Simulation summary

low-cristobalite SiO2(101) (single-silanol coverage: 4.9 nm⁻²), band of the Mg-O stretch of OH2 bonded to Mg (one mode per cell) at the reacting site before the step Mg-O-H* + Hf(NMe2)4 → Mg-O-Hf(NMe2)3* + HNMe2 (earlier: MgCp2 binds at O-H and loses Cp as CpH, then H2O replaces the grafted group's Cp with OH, releasing CpH), cell area 1.6 nm² by rev-vdW-DF2 (remark: such values missed their lab check in r2SCAN+rVV10; other bonds also changed, which the equation doesn't show; less sure, as it couples to atoms that were held) → ν̃_harm 427 1/cm